First-principles data

Crystal & Symmetry & Case & Theory & Remark & Result \\
\hline
ZnMnSrAs & P4/nmm & using the SrMnZnP cell parameters & HSE06 & - & theoretical band gap 0.00 eV \\
Sn4SiCGe4 & P1 & - & PBEsol & - & volume per atom 23.7 Å^3/atom \\
ReCs3O4 & Imm2 & - & PBEsol & - & hole eff. mass (directional harmonic avg.) 2.834 m₀ \\
CoNb3Zr & R3m & - & PBEsol & - & formation energy from the elements 0.07 eV atom⁻¹ \\
Pd2Pt6Si & Immm & -1.5% uniaxial strain along [010] & r2SCAN & - & cell parameter a 3.948 Å; lattice parameter b 8.115 Å; lattice constant c 8.325 Å; density 17.57 g/cm^3; nearest-neighbor distance averaged over all atoms 2.668 Å; smallest first-neighbour distance of silicon 2.656 Å \\
NbHf3N & Pm-3m & - & PET-OMat-S (machine-learned potential) & - & polycrystalline longitudinal sound velocity 4.749 km/s; polycrystalline transverse sound velocity 2.633 km/s; θ_D^el 335.4 K \\
CdAg2AuSc4 & R-3m & - & r2SCAN+SOC & - & formation energy from the elements -0.47 eV atom⁻¹ \\
GaNiZr & P-62m & using the TiNiGa cell parameters & r2SCAN & - & near-Fermi-level density of states (DOS, window half-width ≈ 0.2 eV) 0.467 states/eV per atom \\
PbLaO2Br & I4mm & - & RS-DDH & - & theoretical minimum direct band gap 4.559 eV \\
Ni2La3N6 & I4/mmm & - & PET-MAD-S 1.6 (machine-learned potential) & not the ground state; without LO-TO splitting & maximum zone-center phonon frequency (no LO-TO splitting) 486 cm⁻¹ \\
Ru (elemental ruthenium) & - & (0001) plane strained biaxially by +0.8% & r2SCAN & - & near-Fermi-level density of states (DOS, window half-width ≈ 0.2 eV) 0.775 states/eV per atom; mean Fermi velocity ⟨v_F⟩ 7.047 10⁵ m/s; ΔE vs. the undeformed cell 3.409 meV per atom; average in-plane normal stress (+ tensile, − compressive) 5.175 GPa \\
Al5Pd3 & Pmmm & - & HSE06 & - & near-Fermi-level density of states (DOS, window half-width ≈ 0.2 eV) 0.190 states/eV per atom \\
TeBr & C2/m & +2.25% shear strain between [010] and [100] & LDA & - & theoretical band gap 0.47 eV \\
ordered PbS0.75Te0.25 & Amm2 & - & HSE06 & - & theoretical minimum direct band gap 0.912 eV \\
NbSi2O6 & P-31m & uniaxially strained by +0.75% along [0001] & SCAN+rVV10 & - & theoretical band gap 0.00 eV \\
AgAuTi & I4mm & - & optB86b-vdW+SOC & - & net magnetic moment μ 0.15 Bohr magnetons per atom \\
V2Ti2Si2C & Cm & external pressure of 12 GPa & r2SCAN & - & longest Si–X distance (X = first-shell neighbor) 3.024 Å; relative change in volume ΔV/V_0 -6.656 % \\
InLa2Te & Cmcm & - & r2SCAN & - & cell parameter a 4.744 Å; lattice parameter b 25.09 Å; lattice constant c 4.544 Å; density 6.389 g/cm^3; nearest-neighbor distance averaged over all atoms 3.170 Å; minimum nearest-neighbour distance for In 3.033 Å \\
SnNbZr2S8 & P2/m & - & optB88-vdW & - & theoretical band gap 0.00 eV \\
AlVO4 (aluminum orthovanadate) & I41/amd & - & HSE06 & - & density 3.622 g/cm^3; nearest-neighbor distance averaged over all atoms 1.717 Å; cell parameter a 5.688 Å; lattice constant c 8.046 Å; mean distance d_avg of the 8 nearest atoms from the Al site 2.560 Å \\
NiFePt2Co6 & Amm2 & - & r2SCAN & - & net magnetic moment μ 1.55 Bohr magnetons per atom \\
Sc8AsPS4 & Amm2 & - & r2SCAN & - & formation energy from the elements -1.69 eV atom⁻¹ \\
C12H12O4 & C2/m & at 4.5 GPa & PET-OMat-S+D3(BJ) (machine-learned potential) & without LO-TO splitting & maximum zone-center phonon frequency (no LO-TO splitting) 3194 cm⁻¹ \\
K4Cd4As2BiSb & I4mm & (110) plane strained biaxially by -3.6% & HSEsol & - & theoretical band gap 0.41 eV \\